First-principles data

r2SCAN+SOC predicts that a Bi dopant on a Sb site in monoclinic AgAu7In2Sb2 (C2/m, No. 12) (1 of 4 replaced) has a density of states N(E) averaged over approximately E_F ± 0.4 eV of 0.392 states/eV per atom.

PBEsol predicts that a (010) film of La2OS2 (about 8 Å thick (on the ordered crystal's own axes), with Te for the outermost S) has a CBM depth below vacuum of 3.78 eV.

EAM (force field) predicts that rhombohedral Co3Cu3Ni (R3m, No. 160) has a VRH shear modulus G of 62.82 GPa, a Young's modulus (Voigt–Reuss–Hill average) of 164.8 GPa, an elastic modulus C11 of 260.2 GPa, an elastic modulus C12 of 106.0 GPa, an elastic modulus C13 of 78.74 GPa and an elastic modulus C33 of 266.8 GPa.

r²SCAN predicts that the (110) surface of bcc Fe (Im-3m) (9.9 Å film) has a density of states N(E) averaged over approximately E_F ± 0.2 eV of 0.960 states/eV per atom, a spin polarization around the Fermi energy of -72.04 %, a maximum spin magnetic moment on a single atom of 2.950 Bohr magnetons and an orbital moment m_orb of the most strongly magnetic element of 0.040 Bohr magnetons.